β-Ge₃N₄ in P6₃/m, no. 176 | PW91 (remark: doubtful: it includes the strain energy of another functional's geometry) | ΔE (vs. Fd3̄m phase): -74.10 meV/atom
willemite-II Si3N4 in I-43d | PBEsol | ΔE (vs. Fd3̄m phase): 5.77 meV/atom
AlV₂O₄ in Fd3̄m, no. 227, starting from the Imma phase | WC (remark: not the ground state; doubtful: it includes the strain energy of another functional's geometry) | ΔE (vs. Fd3̄m phase): -0.04 meV/atom